formula; symmetry; system; method; result
InPt3As5; P2_1/c, monoclinic; -; r2SCAN+rVV10; E_f -0.52 eV/atom
MnTi6Ge; F4_132, cubic; -; DFT (r2SCAN); E_f -0.25 eV/atom
LiScO2 (lithium scandate); I4_1/amd, tetragonal; (101) slab; DFT (r2SCAN); surface energy per unit area 1.05 J/m²
NaBa2IrO6; Fm-3m; (311) surface; DFT (r2SCAN); surface energy per unit area 0.95 J/m²
NbAgSrO4; C2/c, monoclinic; -; PET-MAD, harmonic, on a structure that the potential relaxed and DFT didn't; "minimum optical mode frequency at Γ from a machine-learning force field (MLFF, imaginary modes negative) 48 cm-1; highest Γ-point phonon frequency without LO-TO splitting (machine-learning potential) 818 cm-1; lowest phonon frequency at cell-doubling wavevectors from a machine-learning potential (negative if imaginary) 26 cm-1; frequency of the most unstable phonon mode with a machine-learned interatomic potential (negative, or 0 if all modes are stable) 0 cm-1; phonon ω_max (MLIP) 836 cm-1; average vibrational frequency calculated with a machine-learned force field 303 cm-1"
Cu5LaSi; Cm, monoclinic; spin-restricted; DFT (r2SCAN); E_f -0.26 eV/atom
Sc3InSe4; C2/m; -; r2SCAN+rVV10; "mass per unit volume 5.06 g/cm^3; energy above the convex hull of competing phases 51 meV/atom; cohesive energy of the solid 4.94 eV/atom; density of states at the Fermi energy 0.33 per eV per atom"
AlIr5Sc2B2; Cmmm, orthorhombic; -; DFT (r2SCAN); "shear modulus of elasticity 105 GPa; tensile modulus 274 GPa"
WHfBaO6; P-1, triclinic; -; DFT (r2SCAN); atomic volume 14.9 Å³ per atom
ScGeNbO6; P-1, triclinic; -; DFT (r2SCAN); "mass per unit volume 5.19 g/cm^3; energy above the convex hull of competing phases 40 meV/atom; cohesive energy of the solid 6.29 eV/atom"
cubic Laves phase lanthanum dialuminide; -; -; DFT (r2SCAN); atomic volume 22.4 Å³ per atom
TiPtBiO6; P2_12_12_1, orthorhombic; -; r2SCAN+rVV10; atomic volume 12.0 Å³ per atom
Li6SbN; Cmme, orthorhombic; -; hybrid DFT (HSE06); "calculated minimum vertical gap between the valence and conduction bands 0.46 eV; calculated band gap with SOC 0.42 eV"
Ni2Mn3Si; Fd-3m, cubic; -; DFT (r2SCAN); E_f -0.41 eV/atom
GeReS3; P1; -; hybrid DFT (HSE06); calculated E_gap 1.61 eV
Ga4Fe2Li; I4/mmm, tetragonal; -; DFT (r2SCAN); net magnetic moment μ 0.00 Bohr magnetons per atom